Calculated properties

According to HSE06, cubic Y3FeSb in No. 221 has an average DOS within approximately ±0.2 eV of the Fermi level of 0.843 states/eV per atom, a G_VRH of 26.77 GPa, an E_Hill of 69.66 GPa, a polycrystalline Poisson's ratio ν (Hill average) of 0.301, a longitudinal wave speed c_L in a polycrystal of 4.078 km s⁻¹ and a speed of sound (shear waves, polycrystal) of 2.175 km s⁻¹.
According to LAK, NbNi2Sn in Fm-3m has an average DOS within approximately ±0.2 eV of the Fermi level of 0.490 states/eV per atom and a ⟨v_F⟩ of 4.305 10⁵ m/s.
At the PBEsol+SOC level, cubic VRhCo4 in No. 216 (remark: doubtful) shows an average DOS within approximately ±0.2 eV of the Fermi level of 1.558 states/eV per atom, a maximum site-projected spin moment of 1.525 Bohr magnetons and a maximum on-site orbital magnetic moment (absolute value) of 0.074 Bohr magnetons.
At the r2SCAN level, cubic NbCu5 in No. 216 (on the lattice of ZrCu5) shows an average DOS within approximately ±0.2 eV of the Fermi level of 0.504 states/eV per atom, an isotropically averaged Drude plasma energy of 2.094 eV and a mean ρ_0 × λ over crystal directions of 27.14 10⁻¹⁶ Ω m².
At the r2SCAN+D3(BJ) level, trigonal LaAl2Si2 in No. 164 shows an average DOS within approximately ±0.2 eV of the Fermi level of 0.358 states/eV per atom.
At the WC level, tetragonal LaCuBi2 in No. 129 (remark: doubtful) shows an average DOS within approximately ±0.2 eV of the Fermi level of 0.371 states/eV per atom.
At the SCAN level, Si2TiS3Se3 in P3m1 shows an average DOS within approximately ±0.2 eV of the Fermi level of 0.082 states/eV per atom.
According to SCAN+rVV10, MnP-type zirconium monotelluride has an average DOS within approximately ±0.2 eV of the Fermi level of 0.394 states/eV per atom.